Computed values

We ran HSE06 + Boltzmann transport with a constant relaxation time on beta-lithium aluminide in Fd3̄m, cubic (relaxed using the r2SCAN functional) (remark: the same calculation in r2SCAN missed its lab check on Hall coefficients for a constant mean free path; the mean Hall coefficient's sign depends on the scattering that is assumed) and found that its ordinary Hall effect (OHE) coefficient at 295 K (weak field, negative for electrons) is 50.8 ×10⁻¹⁰ m³/C.
We ran PBEsol + Boltzmann transport with a constant mean free path on rhombohedral SrCu₄As₂ in R3̄m, rhombohedral (relaxed using the r2SCAN functional) (remark: the same calculation in r2SCAN missed its lab check) and found that its ordinary Hall effect (OHE) coefficient in a weak a-axis magnetic field at 295 K (negative for electrons) is -6.18 ×10⁻¹⁰ m³/C, its 295 K low-field ordinary Hall coefficient (B along c, electrons negative, holes positive) is 8.44 ×10⁻¹⁰ m³/C and its directional mean of the ordinary Hall coefficient for ω_cτ ≪ 1 at 295 K (R_H < 0 for electrons) is -1.30 ×10⁻¹⁰ m³/C.
We ran LAK + Boltzmann transport with a constant relaxation time on orthorhombic ZrSn₂ in Fddd, orthorhombic (relaxed using the r2SCAN functional, a the shortest axis and c the longest) (remark: the same calculation in r2SCAN missed its lab check on Hall coefficients for a constant mean free path; the mean Hall coefficient's sign depends on the scattering that is assumed) and found that its ordinary Hall effect (OHE) coefficient in a weak a-axis magnetic field at 295 K (negative for electrons) is -0.828 ×10⁻¹⁰ m³/C, its weak-field ordinary Hall coefficient at 295 K with the magnetic field along the b axis is -1.51 ×10⁻¹⁰ m³/C, its 295 K low-field ordinary Hall coefficient (B along c, electrons negative, holes positive) is -1.61 ×10⁻¹⁰ m³/C and its directional mean of the ordinary Hall coefficient for ω_cτ ≪ 1 at 295 K (R_H < 0 for electrons) is -1.32 ×10⁻¹⁰ m³/C.
We ran r²SCAN with spin–orbit coupling + Boltzmann transport with a constant mean free path on orthorhombic CaRhIn₄ in Pmma, orthorhombic (r2SCAN-relaxed structure, b < c < a) (remark: the same calculation in r2SCAN missed its lab check) and found that its ordinary Hall effect (OHE) coefficient in a weak a-axis magnetic field at 295 K (negative for electrons) is 7.15 ×10⁻¹⁰ m³/C, its weak-field ordinary Hall coefficient at 295 K with the magnetic field along the b axis is 3.71 ×10⁻¹⁰ m³/C, its 295 K low-field ordinary Hall coefficient (B along c, electrons negative, holes positive) is 10.1 ×10⁻¹⁰ m³/C and its directional mean of the ordinary Hall coefficient for ω_cτ ≪ 1 at 295 K (R_H < 0 for electrons) is 6.99 ×10⁻¹⁰ m³/C.
When hexagonal LaGaBi₂ in P6/mmm, hexagonal (relaxed using the r2SCAN functional) is calculated with LAK + Boltzmann transport with a constant relaxation time (remark: the same calculation in r2SCAN missed its lab check on Hall coefficients for a constant mean free path; without dispersion, so weakly bound layers or chains may lie too far apart; a component's sign depends on the scattering that is assumed; so anisotropic that a polycrystal's value can lie far from the mean), the ordinary Hall effect (OHE) coefficient in a weak a-axis magnetic field at 295 K (negative for electrons) is -6.22 ×10⁻¹⁰ m³/C, the 295 K low-field ordinary Hall coefficient (B along c, electrons negative, holes positive) is 18.4 ×10⁻¹⁰ m³/C and the directional mean of the ordinary Hall coefficient for ω_cτ ≪ 1 at 295 K (R_H < 0 for electrons) is 1.99 ×10⁻¹⁰ m³/C.
We ran PBEsol + Boltzmann transport with a constant relaxation time on Y2Pt in Pnma (r2SCAN structure, axes b < a < c) (remark: the same calculation in r2SCAN missed its lab check on Hall coefficients for a constant mean free path; so anisotropic that a polycrystal's value can lie far from the mean) and found that its ordinary Hall effect (OHE) coefficient in a weak a-axis magnetic field at 295 K (negative for electrons) is -0.885 ×10⁻¹⁰ m³/C, its weak-field ordinary Hall coefficient at 295 K with the magnetic field along the b axis is -9.44 ×10⁻¹⁰ m³/C, its 295 K low-field ordinary Hall coefficient (B along c, electrons negative, holes positive) is 0.590 ×10⁻¹⁰ m³/C and its directional mean of the ordinary Hall coefficient for ω_cτ ≪ 1 at 295 K (R_H < 0 for electrons) is -3.25 ×10⁻¹⁰ m³/C.
When orthorhombic Mg₂Ru₅B₄ in Pbam, orthorhombic (r²SCAN geometry, c < a < b setting) is calculated with HSE06 + Boltzmann transport with a constant relaxation time (remark: the same calculation in r2SCAN missed its lab check on Hall coefficients for a constant mean free path; a component's sign depends on the scattering that is assumed; so anisotropic that a polycrystal's value can lie far from the mean), the ordinary Hall effect (OHE) coefficient in a weak a-axis magnetic field at 295 K (negative for electrons) is 4.19 ×10⁻¹⁰ m³/C, the weak-field ordinary Hall coefficient at 295 K with the magnetic field along the b axis is 5.12 ×10⁻¹⁰ m³/C, the 295 K low-field ordinary Hall coefficient (B along c, electrons negative, holes positive) is -0.342 ×10⁻¹⁰ m³/C and the directional mean of the ordinary Hall coefficient for ω_cτ ≪ 1 at 295 K (R_H < 0 for electrons) is 2.99 ×10⁻¹⁰ m³/C.
When cubic Ir₃Sn₇ in Im3̄m, cubic (relaxed using the r2SCAN functional) is calculated with r²SCAN with spin–orbit coupling + Boltzmann transport with a constant mean free path (remark: the same calculation in r2SCAN missed its lab check), the ordinary Hall effect (OHE) coefficient at 295 K (weak field, negative for electrons) is 85.4 ×10⁻¹⁰ m³/C.
When trigonal Hg₃NbF₆ in P3̄1m, trigonal (relaxed using the r2SCAN functional) is calculated with LAK + Boltzmann transport with a constant mean free path (remark: the same calculation in r2SCAN missed its lab check; without dispersion, so weakly bound layers or chains may lie too far apart; the mean Hall coefficient's sign depends on the scattering that is assumed; may not be converged; so anisotropic that a polycrystal's value can lie far from the mean; numerically unsure, as it hardly conducts in one direction), the ordinary Hall effect (OHE) coefficient in a weak a-axis magnetic field at 295 K (negative for electrons) is -3.75 ×10⁻¹⁰ m³/C, the 295 K low-field ordinary Hall coefficient (B along c, electrons negative, holes positive) is -2.15 ×10⁻¹⁰ m³/C and the directional mean of the ordinary Hall coefficient for ω_cτ ≪ 1 at 295 K (R_H < 0 for electrons) is -3.22 ×10⁻¹⁰ m³/C.
We ran HSE06 + Boltzmann transport with a constant mean free path on rhombohedral Ni₂AuSn₄ in R3̄m, rhombohedral (relaxed using the r2SCAN functional) (remark: the same calculation in r2SCAN missed its lab check; the mean Hall coefficient's sign depends on the scattering that is assumed; so anisotropic that a polycrystal's value can lie far from the mean) and found that its ordinary Hall effect (OHE) coefficient in a weak a-axis magnetic field at 295 K (negative for electrons) is -0.370 ×10⁻¹⁰ m³/C, its 295 K low-field ordinary Hall coefficient (B along c, electrons negative, holes positive) is 0.627 ×10⁻¹⁰ m³/C and its directional mean of the ordinary Hall coefficient for ω_cτ ≪ 1 at 295 K (R_H < 0 for electrons) is -0.037 ×10⁻¹⁰ m³/C.
We ran LAK + Boltzmann transport with a constant relaxation time on tetragonal Zr₂Au in I4/mmm, tetragonal (relaxed using the r2SCAN functional) (remark: the same calculation in r2SCAN missed its lab check on Hall coefficients for a constant mean free path; the lattice has imaginary phonons at 295 K in one or more functionals) and found that its ordinary Hall effect (OHE) coefficient in a weak a-axis magnetic field at 295 K (negative for electrons) is 7.71 ×10⁻¹⁰ m³/C, its 295 K low-field ordinary Hall coefficient (B along c, electrons negative, holes positive) is 1.31 ×10⁻¹⁰ m³/C and its directional mean of the ordinary Hall coefficient for ω_cτ ≪ 1 at 295 K (R_H < 0 for electrons) is 5.58 ×10⁻¹⁰ m³/C.
When B1 yttrium monotelluride (relaxed using the r2SCAN functional) is calculated with LAK + Boltzmann transport with a constant relaxation time (remark: the same calculation in r2SCAN missed its lab check on Hall coefficients for a constant mean free path; without dispersion, so weakly bound layers or chains may lie too far apart; the lattice has imaginary phonons at 295 K in one or more functionals), the ordinary Hall effect (OHE) coefficient at 295 K (weak field, negative for electrons) is -2.86 ×10⁻¹⁰ m³/C.
When tetragonal LaPtGe in I4₁md, tetragonal (relaxed using the r2SCAN functional) is calculated with r²SCAN with spin–orbit coupling + Boltzmann transport with a constant mean free path (remark: the same calculation in r2SCAN missed its lab check), the ordinary Hall effect (OHE) coefficient in a weak a-axis magnetic field at 295 K (negative for electrons) is 2.60 ×10⁻¹⁰ m³/C, the 295 K low-field ordinary Hall coefficient (B along c, electrons negative, holes positive) is -0.563 ×10⁻¹⁰ m³/C and the directional mean of the ordinary Hall coefficient for ω_cτ ≪ 1 at 295 K (R_H < 0 for electrons) is 1.54 ×10⁻¹⁰ m³/C.
When SrNi12B6 in R-3m (r2SCAN structure) is calculated with r²SCAN with spin–orbit coupling + Boltzmann transport with a constant mean free path (remark: the same calculation in r2SCAN missed its lab check), the ordinary Hall effect (OHE) coefficient in a weak a-axis magnetic field at 295 K (negative for electrons) is -1.26 ×10⁻¹⁰ m³/C, the 295 K low-field ordinary Hall coefficient (B along c, electrons negative, holes positive) is -0.279 ×10⁻¹⁰ m³/C and the directional mean of the ordinary Hall coefficient for ω_cτ ≪ 1 at 295 K (R_H < 0 for electrons) is -0.934 ×10⁻¹⁰ m³/C.
We ran HSE06 + Boltzmann transport with a constant relaxation time on orthorhombic Lu₂AlSi₂ in Immm, orthorhombic (relaxed using the r2SCAN functional, a the shortest axis and c the longest) (remark: the same calculation in r2SCAN missed its lab check on Hall coefficients for a constant mean free path; so anisotropic that a polycrystal's value can lie far from the mean) and found that its ordinary Hall effect (OHE) coefficient in a weak a-axis magnetic field at 295 K (negative for electrons) is 3.64 ×10⁻¹⁰ m³/C, its weak-field ordinary Hall coefficient at 295 K with the magnetic field along the b axis is 6.66 ×10⁻¹⁰ m³/C, its 295 K low-field ordinary Hall coefficient (B along c, electrons negative, holes positive) is 2.01 ×10⁻¹⁰ m³/C and its directional mean of the ordinary Hall coefficient for ω_cτ ≪ 1 at 295 K (R_H < 0 for electrons) is 4.10 ×10⁻¹⁰ m³/C.
We ran LAK + Boltzmann transport with a constant relaxation time on tetragonal LaCu₄P₃ in P4/nmm, tetragonal (relaxed using the r2SCAN functional) (remark: the same calculation in r2SCAN missed its lab check on Hall coefficients for a constant mean free path; a component's sign depends on the scattering that is assumed) and found that its ordinary Hall effect (OHE) coefficient in a weak a-axis magnetic field at 295 K (negative for electrons) is 9.38 ×10⁻¹⁰ m³/C, its 295 K low-field ordinary Hall coefficient (B along c, electrons negative, holes positive) is -3.65 ×10⁻¹⁰ m³/C and its directional mean of the ordinary Hall coefficient for ω_cτ ≪ 1 at 295 K (R_H < 0 for electrons) is 5.04 ×10⁻¹⁰ m³/C.